TiInSi (Cmcm)
functional: PET-OMAD-S (machine-learned potential)
bulk modulus B_0: 107 GPa

Cu2SiS3 (Imm2)
functional: PBEsol+D3
bulk modulus B_0: 100 GPa

CaIn2PbI5Br (P1)
functional: DFT-PBEsol
bulk modulus B_0: 18 GPa

LaAg2Zn (R-3m)
functional: DFT-PBEsol
bulk modulus B_0: 70 GPa